We ran HSE06 on MgZnGa (F-43m) and found that its computed band gap Eg is 0.00 eV. When LuScCu2O2Se2 (P4mm) is calculated with HSE06, the computed band gap Eg is 2.23 eV. We ran r2SCAN+D3(BJ) on tin ditelluride (R-3m) (lattice fixed to that of TiTe2) and found that its computed band gap Eg is 0.00 eV. We ran r2SCAN on B2 CoGa (Pm-3m) (biaxially strained by +1% in the (111) plane) and found that its computed band gap Eg is 0.00 eV. When Cu2InBTe4 (I-4) is calculated with TASK, the computed band gap Eg is 1.36 eV. We ran HSE06 on La2PtTe (R-3m) and found that its computed band gap Eg is 0.00 eV. When chalcopyrite beryllium silicon nitride (biaxially strained by -1.5% in the (100) plane) is calculated with r2SCAN, the computed band gap Eg is 4.08 eV. When GeSi2 (P2/m) is calculated with HSE06, the computed band gap Eg is 1.01 eV. We ran rev-vdW-DF2 on TiMo3S6Te2 (P3m1) (lattice fixed to that of ZrMo3S6Te2) and found that its computed band gap Eg is 0.00 eV. When TiV3Mo2C3 (P3m1) is calculated with HSE06, the computed band gap Eg is 0.00 eV. We ran HSE06 on Ba6In4AsP7 (P1) and found that its computed band gap Eg is 1.77 eV. We ran HSE06 on BeCd2Zn5Se8 (R3m) and found that its computed band gap Eg is 1.93 eV. When K2NaH2F (Cm) (+2.4% biaxial strain in the (001) plane, other dimensions held) is calculated with r2SCAN+D3(BJ), the computed band gap Eg is 3.65 eV. When LuAuGe (P63mc) (+2% strain along [1-100], no Poisson relaxation) is calculated with HSE06, the computed band gap Eg is 0.00 eV. When Pb2In2STe4 (P-3m1) is calculated with rev-vdW-DF2, the computed band gap Eg is 0.00 eV. When AgZn2InSe4 (I-42m) (-3% biaxial strain in the (001) plane) is calculated with HSE06, the computed band gap Eg is 1.42 eV. When indium monosulfide (R3m) is calculated with r2SCANh, the computed band gap Eg is 1.75 eV. Experiment gives InS (β, orthorhombic, Pnnm) a band gap of 2.07 eV (indirect). When SrPbFeTaO6 (F-43m) is calculated with vdW-DF (remark: not the ground state), the computed band gap Eg is 0.16 eV. We ran HISS on stannite Ag2CdSnSe4 and found that its computed band gap Eg is 1.20 eV. When Cu5Ge (C2/m) is calculated with r2SCAN, the computed band gap Eg is 0.00 eV. We ran B3PW91 on Sn2GeSiO8 (C2/m) and found that its computed band gap Eg is 3.68 eV. When K2CsOBr (P4/mmm) is calculated with DD-RSH-CAM, the computed band gap Eg is 3.05 eV. When HfPt2S3Se3 (Cm) is calculated with HSE06+D3(BJ), the computed band gap Eg is 1.19 eV. We ran PBEsol on AgAuAl2Se4 (I-4) and found that its computed band gap Eg is 0.54 eV.